Na2AgAsTe4 (I-4) by DFT-PBEsol -> volume 31.4 Å³/atom
CN (Pnnm), (010) plane strained biaxially by +1% by DFT-PBEsol -> volume 6.2 Å³/atom